Computed values

Se (space group C2/m), at 8 gigapascals
functional: LDA
remark: doubtful: the k-mesh, or the interpolation on it, may be too coarse
enthalpy relative to the R-3m structure: -4.860 meV/atom

MgPtRhSc (space group F4̄3m)
functional: PBEsol+DMFT
largest lasting moment of a d shell in the paramagnet: 0.067 μB
largest instantaneous moment of a d shell: 1.097 μB
mass enhancement of the quasiparticles: 1.058

AlCo₂Ni (space group P4/mmm)
functional: MACE-MPA-0 (machine-learned potential)
remark: without LO-TO splitting
top optical phonon: 311 cm⁻¹

O₂Ti (space group Fd3̄m)
functional: DD-RSH-CAM
calculated band gap: 7.56 eV
lab value: O2Ti (phase not stated): band gap 3.05 eV (at T above 800 K)

AlAu₂Ti₂Tl (space group P4̄m2)
functional: HSEsol+SOC
calculated smallest direct gap: 0.819 eV
hole mass (harmonic mean over directions): 1.060 m_e
shear modulus (Hill average): 54.65 GPa
Young's modulus (Hill average): 144.7 GPa
elastic constant C11: 221.1 GPa
elastic constant C12: 79.38 GPa

AgC₄N₃ (space group Ima2)
functional: TASK
calculated smallest direct gap: 4.127 eV

Mg2AlSbN4 (space group Pmn21), -0.75% uniaxial strain along [001]
functional: PET-OMat-S+D3(BJ) (machine-learned potential)
energy relative to the unstrained cell: 0.475 meV/atom
uniaxial stress, positive in tension: -1.531 GPa

HfGeO4 (space group I41/a), +2.25% shear strain between [110] and [001]
functional: HSE06
calculated smallest direct gap: 6.397 eV
energy relative to the unstrained cell: 0.982 meV/atom
shear stress: 1.968 GPa

CaCu₃Si₂ (space group P6/mmm)
functional: r2SCAN+rVV10
calculated band gap: 0.00 eV

Fe₈NiPt₃ (space group P2/m)
functional: PBEsol
bulk modulus: 195 GPa

Br₂Cl₄CsRbRu (space group I4̄m2)
functional: PBEsol
transverse speed of sound in a polycrystal: 1.285 km/s
elastic Debye temperature: 138.8 K

Al₃Ru₄Ta (space group P4/mmm)
functional: r2SCAN
volume: 13.9 Å³ per atom

Fe₄IrTi (space group F4̄3m)
functional: r2SCAN
remark: doubtful
density of states within about 0.2 eV of the Fermi level: 0.853 states/eV per atom
spin polarisation near the Fermi level: -58.70 %
shear modulus (Hill average): 89.42 GPa
Young's modulus (Hill average): 231.8 GPa
elastic constant C11: 285.6 GPa
elastic constant C12: 141.4 GPa

Cd₂Ta₃ (space group I4/mmm)
functional: r2SCAN
density: 13.29 g/cm³
mean distance to the nearest neighbour: 2.853 Å
lattice constant a: 3.391 Å
lattice constant c: 16.69 Å
mean distance from the Cd site to its 14 nearest neighbours: 3.178 Å

CdSnBr6 (space group R-3)
functional: mBEEF
onset of strong absorption (10 per μm): 2.320 eV
reflectance at 589 nm: 18.80 %
refractive index at 589 nm: 2.496
extinction coefficient at 589 nm: 0.271
refractive index at 193 nm: 2.094
extinction coefficient at 193 nm: 0.856

Ni3Sn (space group P63/mmc), at 2 GPa
functional: r2SCAN
change in volume: -1.043 %